Compound	Symmetry	Method	Result
orthorhombic InSb(P$_{2}$O$_{7}$)$_{2}$	Pna2$_{1}$	r2SCAN meta-GGA	bulk over shear modulus 1.26; longitudinal sound speed 5.89 km/s; transverse sound speed 3.66 km/s; mean sound speed 4.03 km/s; Debye temperature 512 K; minimum lattice thermal conductivity 1.3 W/(m K)
monoclinic Cd(HSO$_{4}$)$_{2}$	P2$_{1}$/c	r²SCAN+rVV10	nearest neighbours (H–O) 0.99 Å; nearest neighbours (S–O) 1.45 Å; nearest neighbours (Cd–O) 2.24 Å
orthorhombic Rb$_{2}$W$_{2}$O$_{7}$	Pbam	r2SCAN meta-GGA	volume 15.4 Å³ per atom
cubic La$_{3}$SbI$_{3}$	I4$_{1}$32	r²SCAN+rVV10	absorption of a small sphere in water (400 to 700 nm) 15 μm²/μm³; absorption of a small sphere in water (700 to 1350 nm) 21 μm²/μm³
SrLa2Cr2O7	I4/mmm	r²SCAN+U	shear modulus 94.5 GPa; Young's modulus 239 GPa; Poisson ratio 0.26; density 6.32 g/cm³; hydrostatic bulk modulus 168 GPa; universal anisotropy index 0.08
monoclinic Ca$_{2}$CoNpO$_{6}$	P2$_{1}$/c	r²SCAN+U	quadrupole coupling size (Co) 98.4 MHz; highest NQR line (Co) 20.9 MHz
monoclinic Hg$_{2}$MoF$_{5}$	C2/m	r²SCAN+U	states at Fermi level with spin-orbit coupling 0.18 per eV per atom
orthorhombic Zr$_{6}$TiAl$_{5}$	Immm	r2SCAN meta-GGA	resistivity times mean free path along worst axis 36.2 ×10⁻¹⁶ Ω m²
triclinic Tl$_{2}$GeS$_{3}$	P$\bar{1}$	r²SCAN+rVV10	bulk over shear modulus 2.51; longitudinal sound speed 2.38 km/s; transverse sound speed 1.21 km/s; mean sound speed 1.36 km/s; Debye temperature 136 K; minimum lattice thermal conductivity 0.30 W/(m K)
monoclinic Mn$_{2}$F$_{7}$	C2/c	r²SCAN+U+rVV10	energy above hull 75 meV/atom; density 3.60 g/cm³
monoclinic Pd$_{8}$SnP$_{2}$	C2/m	r2SCAN meta-GGA	states at Fermi level with spin-orbit coupling 0.38 per eV per atom
rhombohedral PuI$_{2}$F	R3m	HSE06 hybrid DFT	calculated band gap 2.57 eV